Simulation summary

| formula | symmetry | case | functional | remark | result |
|---|---|---|---|---|---|
| ThTlTe2Br | P21/m, no. 11 | - | PET-OMat-S (machine-learned potential) | - | bulk modulus B 15 GPa |
| Ti3Ni4Ge2SnSi | Imm2, no. 44 | - | SevenNet-l3i5 (machine-learned potential) | - | cell volume per atom 15 Å³ per atom |
| Ca4Ag2CN | Amm2, no. 38 | - | vdW-DF3-opt2 | doubtful: it includes the strain energy of another functional's geometry | E_mix (ref. Ca2AgN and Ca2AgC, both Cmcm) 2.888 meV per atom |
| Cs2TaVCl12 | P2/m, no. 10 | - | vdW-DF-C09 | doubtful: it relaxed to a cell whose proportions differ from the given one's by over 8% | cell volume per atom 27 Å³ per atom |
| Fe2Ni5 | C2/c, no. 15 | (001) surface plane, 12.7 Å thick film | r2SCAN | - | net magnetization 1.4 μB/atom |
| Ti3NiS6 | R-3, no. 148 | substitutional Pt impurity at the Ti site (Pt_Ti) (site 2 of 2), x_Pt = 16.7% | r2SCAN | - | density of electronic states g(E) within roughly 0.4 eV on either side of the Fermi level 0.502 states/eV per atom |
| Ta4Cu3 | P6/mmm | - | PET-OMAD-S (machine-learned potential) | - | enthalpy of formation 0.0 eV/atom |
| Zr2Rh2In | P4/mbm, no. 127 | (100) surface plane, 3.7 Å thick film | r2SCAN | - | average nearest-neighbor distance 2.570 Å; film thickness (nucleus to nucleus) 2.149 Å; minimum atomic pair distance r_min 2.527 Å |
| anti-ReO3 Cu3N | - | substitutional As impurity at the Cu site (As_Cu), 1/24 substitution | r2SCAN | - | ΔE_sub 2.4 eV |
| Pt3Pd5 | R-3m, no. 166 | - | HISS | - | density of electronic states g(E) within roughly 0.4 eV on either side of the Fermi level 1.104 states/eV per atom |
| CoPt2Ni | P4/mmm, no. 123 | (110) surface plane, 7.5 Å thick film | MVS | - | calculated E_g 0.0 eV |
| Ag2SiSSe2 | Cmc21, no. 36 | - | r2SCAN | - | enthalpy of formation -0.4 eV/atom |